| crystal | functional | result |
|---|---|---|
| (100) twist grain boundary (Σ5) of cobalt decorated with B on the tightest substitutional site, N on the most spacious one and F in interstitial position 3 | r²SCAN | segregation energy per defect -1.29 eV; grain boundary excess energy -0.78 J/m^2; excess volume per unit grain boundary area 0.963 angstrom; RA product 1.217 fΩ m² |
| Σ27(115) cobalt grain boundary with silicon replacing the host atom at the crowded site | r2SCAN (our DFT code, mesh ang: 32) | segregation energy per defect -0.3 eV; grain boundary excess energy 0.91 J/m^2 |
| S-doped Cu Σ27(115) grain boundary (open substitutional site, 2× cell) | LDA (VASP, on a learned potential's structure, mesh ang: 32) | segregation energy per defect -0.47 eV; grain boundary excess energy 0.64 J/m^2 |
| a Σ13(134) grain boundary in Rh with S in hole 3 | r2SCAN (VASP, on a learned potential's structure, cutoff ev: 450, mesh ang: 32, semicore: True) | segregation energy per defect -2.62 eV |
| Ru (20-21) GB with interstitial O (site 2, 3× supercell) | PET-MAD (a learned potential) | segregation energy per defect -0.9 eV; excess volume per unit grain boundary area 0.183 angstrom |
| Σ11(332) GB in Cu with interstitial C (site 1) and substitutional O (open site) | r²SCAN | segregation energy per defect -0.88 eV; grain boundary excess energy -0.15 J/m^2; excess volume per unit grain boundary area 0.855 angstrom; RA product 0.563 fΩ m² |
| cobalt Σ11(113) boundary hosting carbon in interstitial void no. 1 | r2SCAN (our DFT code, grain ang: 15, mesh ang: 45, relaxed ang: 10) | segregation energy per defect -0.7 eV; grain boundary excess energy -0.52 J/m^2 |
| Σ3(111) molybdenum boundary with one S atom inserted in cavity 1 and another in cavity 3 | r2SCAN (VASP, on a learned potential's structure, cutoff ev: 450, mesh ang: 32, semicore: True) | segregation energy per defect -2.18 eV |